Within r2SCAN+rVV10, the reaction Hf-N + H2 → Hf-H + H-N of one molecule with one Hf-N bond in amorphous Hf2Si2O5N2 (at one 2.41 Å bond picked as typical, with the attacked Hf bonded to 5 O and 3 N, and the leaving N to 2 Si and 2 Hf at angles of 90°, 97° and 129° to the bond, with the molecule beside it, before it reacts) (remark: a learned potential made the glass) is found to have a q<sub>Bader</sub>(attacked Hf) of 2.56 e, a Bader charge on the leaving N atom of -2.15 e, a partial charge (Bader) on the attacking H of the molecule of -0.05 e and a q<sub>Bader</sub>(transferred H) of 0.03 e.